With GGA-PBEsol, we obtain for CaMg2Sb2 in P-3m1 (-0.5% biaxial strain in the (0001) plane) an electron effective mass of 0.29 m_e.

With r²SCAN, we obtain for rock salt lithium chloride (under 2 GPa pressure) (remark: doubtful) an electron effective mass of 0.47 m_e.